First-principles data

Task: estimate the r²SCAN+rVV10 result for the reaction PH2* → PH* + H* (decomposition of an adsorbed fragment; the group's H moves to a surface Ge atom that is two bonds from its site, and its P atom bonds to a surface Ge atom that is two bonds from its site) at the two atoms of one dimer (Ge-PH2 and Ge-H) on otherwise clean silicon (001)-(2×1) surface whose top atomic layer is germanium (2.36 nm² cell).
Answer: change in activation barrier due to zero-point energy -0.11 eV

Task: estimate the r²SCAN+rVV10 result for the reaction Ga-O-H* + Hf(NMe2)4 → Ga-O-Hf(NMe2)3* + HNMe2 (next cycle's ligand exchange; following O-H* + GaMe3 → O-GaMe2* + CH4 and then O-GaMe2* + H2O → O-GaMe(OH)* + CH4 and then O-GaMe(OH)* + H2O → O-Ga(OH)2* + CH4; the grafted Ga is bonded to one O and one OH of the surface) on α-cristobalite SiO<sub>2</sub>(101) with single silanols (one OH per surface Si) at 4.9 per nm² (1.63 nm² cell) (remark: other bonds change too).
Answer: zero-point contribution to the forward activation energy, from the start of the path -0.08 eV, zero-point correction to E<sub>TS</sub>, with the separated reactants as the zero of energy -0.04 eV and zero-point energy correction to the reaction energy from the separated reactants to the separated products 0.03 eV

Q: What does r²SCAN+rVV10 give for the reaction PH2* → PH* + H* (decomposition of an adsorbed fragment; the group's H moves to a surface Si atom that is two bonds from its site) at two neighbouring top atoms (Si-PH2 and bare Si) on otherwise hydrogen-covered 4H-SiC(0001) (0.98 nm² cell)?
A: The change in activation barrier due to zero-point energy is -0.10 eV and the ZPE correction to the reaction energy is -0.02 eV.

Q: What does r²SCAN+rVV10 give for the etch step (*N)2(*NH)Si(CH3) + HF(g) → (*N)2SiF(CH3)···*NH2 (HF adding across the Si-N back bond (to *NH)) on β-Si<sub>3</sub>N<sub>4</sub>(0001) with a mixed termination of 6.0 NH<sub>2</sub> nm⁻² and 6.0 NH nm⁻² (1.50 nm² cell)?
A: The ZPE correction to E<sub>a</sub> (adsorbed state → TS) is 0.05 eV, the ZPE correction to E<sub>TS</sub> (referenced to the separated reactants) is 0.11 eV, the ZPE(adsorbed reactant state) − ZPE(separated reactants) is 0.05 eV and the ΔZPE of reaction, from isolated reactants to product is 0.14 eV.

Q: What does r²SCAN+rVV10 give for the reaction PH3(g) → PH2* + H* (dissociative adsorption) at two neighbouring rebonded atoms at a step's foot (bare Si and bare Si) on clean, stepped (001) surface of silicon (2×1, SB steps, rebonded edge) (4.73 nm² cell) (remark: other bonds change too; the steps were kept buckled, though a level form with spins is lower in some methods)?
A: The zero-point vibrational energy (ZPVE) correction to the barrier height, measured from the adsorbed state is -0.11 eV, the zero-point correction to E<sub>TS</sub>, with the separated reactants as the zero of energy is -0.01 eV and the change in the pre-reaction adsorption energy on including ZPE is 0.10 eV.

Task: estimate the r²SCAN+rVV10 result for the reaction Cl* + H* → HCl(g) (recombinative desorption; both atoms leave one Ge atom) with both atoms from the first of two neighbouring top atoms that aren't dimerised (GeH-Cl and GeH-H) on otherwise H-covered Ge(001)-2×1, strained by −3.0% in its plane (2.41 nm² cell).
Answer: change in activation barrier due to zero-point energy -0.10 eV and ΔE<sub>ZPE</sub> of the reaction, with the products at infinite separation -0.06 eV